CuC5N3H4S in P21 by HSE06 => computed VBM–CBM gap 2.53 eV